First-principles data

[DFT-r2SCAN] Pa3Co2 in No. 148: net moment = 0.0 μB per atom
[r²SCAN+U] CaVO2 in No. 166: density = 4.40 g/cm³, energy above competing phases = 17 meV/atom
[r²SCAN+U+rVV10] Cs2Cr2Cl5F in No. 9: density = 3.60 g/cm³
[r²SCAN+rVV10] Mg2SeBr2 in No. 164: energy of formation = -1.6 eV per atom
[r²SCAN+rVV10] zinc-blende InP in F-43m: net moment = 0.0 μB per atom
[DFT-PBE] FeIr3Ga2 in No. 164: volume = 14 Å³ per atom
[diffusion Monte Carlo on cohesion (with LDA's fixed nodes)] CsAgO in No. 63: cohesive energy by diffusion Monte Carlo = 2.75 eV per atom
[DFT-r2SCAN] (100) ZrNbC2 surface in No. 141: surface energy = 1.5 J/m²
[r²SCAN+rVV10] CdIn2S4 (cadmium thioindate) in No. 227: net moment = 0.0 μB per atom
[DFT-r2SCAN] ordered Rb1.5Li0.5PdO2 in No. 10: net moment = 0.0 μB per atom
[DFT-PBE] Mo2ZnN in No. 194: volume = 13 Å³ per atom
[DFT-PBE] Li7O2N in No. 71: net moment = 0.0 μB per atom